crystal; symmetry; functional; volume [Å³ per atom]
Ga4AlAs5; Imm2; PET-OMAD-S (machine-learned potential); 22.8
Cu₃Mg₂CdP₄; P4̄2m, No. 111; SevenNet-0 (machine-learned potential); 18.1
Cs₃HF₂; Immm, No. 71; DFT (LDA); 25.5
SnPbSe₂; P4/mmm, No. 123; MACE-MPA-0 (machine-learned potential); 29.0